Calculations on an O atom (bonded to 1 In and 2 Ga; 2.77 Å from the defect) at an O vacancy (charge +2; the missing O was bonded to 3 Ga; nearest metals Ga at 1.6 Å, Ga at 2.0 Å, Ga at 2.1 Å, In at 2.9 Å and Ga at 3.6 Å) in amorphous ternary oxide containing indium and gallium in a mole ratio of 1 to 5 with HSE06 on r²SCAN geometries (remark: such values missed their lab check; a learned potential made the glass) yield an electric quadrupole coupling constant C_Q of the O-17 nucleus of 6.02 MHz.
Calculations on an O atom (bonded to 1 In and 2 Ga; to 2 In and 2 Ga without the defect; 3.49 Å from the defect) at an O vacancy (charge +2; the missing O was bonded to 1 In and 2 Ga; nearest metals Ga at 1.8 Å, In at 1.9 Å, Ga at 2.9 Å, Ga at 3.2 Å and In at 3.7 Å) in amorphous ternary oxide containing indium and gallium in a mole ratio of 1 to 1 with LAK on r²SCAN geometries (remark: such values missed their lab check; a learned potential made the glass) yield an electric quadrupole coupling constant C_Q of the O-17 nucleus of 5.45 MHz.
Calculations on an O atom (bonded to 3 In; 2.67 Å from the defect) at an O vacancy (charge 0; the missing O was bonded to 3 In; nearest metals In at 1.9 Å, In at 2.0 Å, In at 2.3 Å, In at 2.5 Å and In at 3.4 Å) in non-crystalline In2O3 with DFT (r2SCAN) (remark: such values missed their lab check; a learned potential made the glass; it may ionize in a larger cell; includes a lasting rearrangement of the glass) yield an electric quadrupole coupling constant C_Q of the O-17 nucleus of 5.81 MHz and an asymmetry parameter η of the electric field gradient tensor of 0.31.
With LAK on r²SCAN geometries, we obtain for an O atom (bonded to 1 In and 2 Ga; 3.26 Å from the defect) at an O vacancy (charge 0; the missing O was bonded to 2 In and 2 Ga; nearest metals Ga at 1.6 Å, In at 1.8 Å, In at 2.5 Å, Ga at 2.8 Å and Zn at 2.9 Å) in amorphous In-Ga-Zn oxide (In:Ga:Zn = 2:3:1) (remark: such values missed their lab check; a learned potential made the glass) an electric quadrupole coupling constant C_Q of the O-17 nucleus of 5.37 MHz.
Calculations on an O atom (bonded to 2 In, 1 Ga and 1 Zn; 2.67 Å from the defect) at an O vacancy (charge +2; the missing O was bonded to 2 In and 1 Zn; nearest metals In at 2.3 Å, Zn at 2.6 Å, Zn at 2.8 Å, In at 2.9 Å and Zn at 3.2 Å) in amorphous In-Ga-Zn oxide (In:Ga:Zn = 2:1:2) with HSE06 on r²SCAN geometries (remark: such values missed their lab check; a learned potential made the glass) yield an electric quadrupole coupling constant C_Q of the O-17 nucleus of -1.91 MHz.
Calculations on an O atom (bonded to 3 Ga and 1 Zn; 2.90 Å from the defect) at interstitial H (charge -1; as a hydroxyl; nearest metals Ga at 2.4 Å, Ga at 2.5 Å, Ga at 2.6 Å, Ga at 3.0 Å and In at 3.1 Å) in amorphous mixed oxide of indium, gallium and zinc in the atomic proportions 1:4:1 with DFT (r2SCAN) (remark: such values missed their lab check; a learned potential made the glass; metals trap two of the electrons, and in HSE06 such forms are almost never as stable as charge +1) yield an electric quadrupole coupling constant C_Q of the O-17 nucleus of 3.76 MHz and an asymmetry parameter η of the electric field gradient tensor of 0.85.
Calculations on an O atom (bonded to 4 Zn; 3.23 Å from the defect) at an O vacancy with one H 3.6 Å away (charge -1; as H on metal; the missing O was bonded to 1 In, 2 Ga and 1 Zn; the metals nearest to the vacant site are Ga at 1.3 Å, In at 1.7 Å, Zn at 2.7 Å, Ga at 3.1 Å and Zn at 3.3 Å) in amorphous mixed oxide of indium, gallium and zinc in the atomic proportions 2:1:3 with LAK on r²SCAN geometries (remark: such values missed their lab check; a learned potential made the glass; metals trap two of the electrons, and in HSE06 such forms are almost never as stable as charge +1) yield an electric quadrupole coupling constant C_Q of the O-17 nucleus of 2.39 MHz.
With r²SCAN with semicore states, we obtain for an O atom (bonded to 2 Ga and 2 Zn at 1.83 to 2.22 Å) in amorphous ternary oxide containing gallium and zinc in a mole ratio of 5 to 1 (defect-free, quenched sample 3) (remark: such values missed their lab check; a learned potential made the glass; the sign means little, as η is near 1) an electric quadrupole coupling constant C_Q of the O-17 nucleus of -3.33 MHz.